DFT results

α-cristobalite SiO2(101) with 4.9 single silanols per nm², reaction O-SbCl2* + H2S → O-SbCl(SH)* + HCl (co-reactant's ligand exchange; following O-H* + SbCl3 → O-SbCl2* + HCl; the grafted Sb is bonded to one O of the surface), 1.63 nm² cell / RPBE//r²SCAN+rVV10 (remark: r2SCAN+rVV10 missed its lab check on barriers; a higher saddle may lie on the way) / activation energy from the adsorbed state: 0.76 eV / E_TS relative to separated reactants: 0.68 eV / reverse activation energy from the adsorbed products: 0.36 eV / overall kinetic barrier for reaction and desorption (largest cumulative climb between any state and a later one): 0.76 eV